First-principles data

According to PBE, NaPb3 [Pm-3m, no. 221] (remark: doubtful) has a Fermi-surface average of v_F of 6.021 10⁵ m/s.

At the rev-vdW-DF2 level, r-BN [R3m] shows a lattice parameter along the a axis of 2.513 Å, a lattice constant c of 9.740 Å, a density of 2.321 g/cm³, an average nearest-neighbor distance of 1.451 Å and a mean interlayer spacing ⟨d⟩ of 3.247 Å. When it is measured, a = 2.504, c = 10 Å (r-BN, 298 K, X-ray structural analysis) and the density is 2.25 g/cm³ (rhombohedral).

At the PBE level, FeCoB [Fmmm, no. 69] shows a formation energy per atom of -0.28 eV atom⁻¹.

According to SevenNet-l3i5 (machine-learned potential), a neutral Nb vacancy in Nb2AlC MAX phase [P63/mmc] (32-atom cell, from the pure elements) has a formation enthalpy of 3.70 eV.

At the PBE level, Sr3Hg2(100) [P4/mbm, no. 127] (9.1 Å slab) (remark: doubtful) shows a density of states N(E) averaged over approximately E_F ± 0.2 eV of 0.870 states/eV per atom.

According to r2SCAN, In2Ga2PAs3(11-20) [R3m, no. 160] (4.1 Å slab) (remark: doubtful: it includes the strain energy of another functional's geometry) has a surface energy σ of 0.47 J/m².

At the PBEsol level, L12 Fe3Ni (remark: doubtful) shows a net magnetic moment μ of 1.88 μB per atom.

According to MACE-MPA-0 (machine-learned potential), Al substituting for Si in Cr3Si [Pm-3n] (1 in 8) has a substitution energy E_sub of 1.10 eV.

According to r2SCAN, the (100) surface of tetragonal ZrOS [P4/nmm] (10.7 Å film) has an IP of 6.17 eV.

According to PW91, Li2FeNiO4 [I-4m2, no. 119] has a density of states N(E) averaged over approximately E_F ± 0.2 eV of 0.561 states/eV per atom, a spin polarization near E_F of -45.47 % and a max. atomic spin moment m_s of 2.886 μ_B.

At the PBE level, Ge3Sn3N8 [P-6, no. 174] shows a formation energy per atom of 0.22 eV atom⁻¹.

At the HSE06@PBE level, the (001) surface of rock-salt ZnO [Fm-3m] (4.3 Å film) shows an EA of 4.25 eV. Experimentally, ZnO (P63mc) has an electron affinity of 4.5 eV.